compound, symmetry, theory, result, lab value
K2ReBr6, C2/m, r2SCAN+rVV10 shifted to the HSE06 gap, n(0) 1.99; high-frequency relative permittivity 3.95; refractive index n (λ = 589 nm) 2.09; long-wavelength refractive-index anisotropy 0.013; birefringence Δn at 589 nm 0.027; Abbe's number 11, -
TlNiSbS3, P21/m, r2SCAN+rVV10 shifted to the HSE06 gap, n(0) 3.50; high-frequency relative permittivity 12.3; refractive index n (λ = 589 nm) 3.00; long-wavelength refractive-index anisotropy 1.344; birefringence Δn at 589 nm 0.746; absorption threshold for vertical transitions at α = 1 μm⁻¹ 0.84 eV, -
BrLaO, #129, r2SCAN shifted to the HSE06 gap, n(0) 2.02; high-frequency relative permittivity 4.08; refractive index n (λ = 589 nm) 2.06; long-wavelength refractive-index anisotropy 0.047; birefringence Δn at 589 nm 0.049; Abbe's number 36, "BrLaO (tetragonal, P4/nmm): refractive index = 2 (Tb- or Tm-doped phosphor)"
C₁₄H₈AgN₃O₃, #2, r2SCAN+rVV10 shifted to the HSE06 gap, n(0) 2.00; high-frequency relative permittivity 3.98; refractive index n (λ = 589 nm) 2.14; long-wavelength refractive-index anisotropy 0.548; birefringence Δn at 589 nm 0.706; Abbe's number 7.8, -
C6H18Cl4N2Pd, P-1, r2SCAN+rVV10 shifted to the HSE06 gap, n(0) 1.83; high-frequency relative permittivity 3.34; refractive index n (λ = 589 nm) 1.96; long-wavelength refractive-index anisotropy 0.134; birefringence Δn at 589 nm 0.296; Abbe's number 4.6, -
O₆ReSb, #11, r2SCAN shifted to the HSE06 gap, n(0) 2.49; high-frequency relative permittivity 6.21; refractive index n (λ = 589 nm) 2.70; long-wavelength refractive-index anisotropy 0.057; birefringence Δn at 589 nm 0.082; Abbe's number 8.7, -
As₂O₈RaTi, #12, r2SCAN shifted to the HSE06 gap, n(0) 1.83; high-frequency relative permittivity 3.34; refractive index n (λ = 589 nm) 1.86; long-wavelength refractive-index anisotropy 0.041; birefringence Δn at 589 nm 0.046; Abbe's number 31, -
Br₂GdO₂Sb, #99, r2SCAN+rVV10 shifted to the HSE06 gap, n(0) 2.36; high-frequency relative permittivity 5.58; refractive index n (λ = 589 nm) 2.48; long-wavelength refractive-index anisotropy 0.147; birefringence Δn at 589 nm 0.166; absorption threshold for vertical transitions at α = 1 μm⁻¹ 3.29 eV, -